First-principles data

When Ca-site Cd (Cd$_{\mathrm{Ca}}$) in Au$_2$CaPd$_3$ (P6/mmm) (on 1 of 6 sublattice sites) is calculated with r²SCAN+SOC (remark: doubtful: it includes the strain energy of another functional's geometry), the substitution energy E$_{sub}$ is 2.62 eV.
We ran vdW-DF2 on O-site N (N$_{\mathrm{O}}$) (site 2 of 3) in BaO$_3$RhSr (C2/m) (on 1 of 18 sublattice sites) (remark: doubtful: it includes the strain energy of another functional's geometry) and found that its substitution energy E$_{sub}$ is 4.55 eV.
When As-site Te (Te$_{\mathrm{As}}$) in chalcopyrite As$_2$CdSn (on 1 of 20 sublattice sites) is calculated with SevenNet-0 (machine-learned potential), the substitution energy E$_{sub}$ is -0.28 eV.
When Sn-site Bi (Bi$_{\mathrm{Sn}}$) in Ni$_3$Sn (I4/mmm) (on 1 of 8 sublattice sites) is calculated with DFT-PBEsol, the substitution energy E$_{sub}$ is 1.38 eV.